Na₃NiO₆Sc₂ (No. 12) was studied in r2SCAN+U, where its b-axis electron effective mass equals 16 m_0 and its out-of-plane (⊥ ab) electron effective mass m* equals 18 m_0.

CsNb₂NdO₇ (No. 26) was studied in DFT-r2SCAN, where its effective electron mass in the c direction equals 0.56 m_0 and its b-axis electron effective mass equals 0.71 m_0.

AuBi₅Sr₈ (No. 82) was studied in r2SCAN+rVV10, where its electron effective mass in the ab plane equals 2.2 m_0 and its effective electron mass in the c direction equals 2.7 m_0.

Ge₂S₅ (No. 2) was studied in r2SCAN+rVV10, where its effective mass mn* for electrons 19° away from [101] equals 0.46 m_0, its effective mass mn* for electrons 3° away from [101̄] equals 1.1 m_0 and its electron effective mass at 10° from the b axis equals 1.8 m_0.

Within r2SCAN+rVV10, C16H28MnN10O10 (P-1) is found to have an effective electron mass at 9° to the a direction of 7.3 m_0 and an electron effective mass at 3° from the b axis of 40 m_0.

C₂₀H₁₅BrN₂OS (No. 2) was studied in r2SCAN+rVV10, where its effective mass mn* for electrons 16° away from [11̄1] equals 5.5 m_0 and its effective mass mn* for electrons 26° away from [11̄1̄] equals 28 m_0.

Within DFT-r2SCAN, BaZrN2 (P4/nmm) is found to have an electron effective mass in the ab plane of 0.23 m_0.

LuS₂Tl (No. 194) was studied in r2SCAN+rVV10, where its electron effective mass in the ab plane equals 0.42 m_0 and its effective electron mass in the c direction equals 0.48 m_0.